intermetallic Ti₄Ag (I4/mmm) by rMS-RPBEl → formation energy -0.02 eV per atom
TiCuAl6 (P4/mmm) by r²SCAN → volume 15.1 Å³ per atom